[rMGGAC] RbBrCl2 [R-3m], +2% biaxial strain in the (0001) plane: conduction-band effective mass = 1.40 m_0
[PBEsol] orthorhombic As3Cs2Mg2P3Zn6 [Fmm2, #42], Fmm2 order with 57% unlike pairs: calculated min. direct gap = 0.208 eV
[PBEsol] orthorhombic Pd3Se4Tl2 [Fmmm, #69]: density = 8.371 g/cc, average distance from each atom to its closest neighbor = 2.629 Å, cell parameter a = 6.126 Å, b-axis length = 11.29 Å, average distance from the Pd site to its 4 nearest neighbors = 2.461 Å
[revM06] orthorhombic CaO4SnZn2 [Pmm2, #25]: calculated min. direct gap = 4.467 eV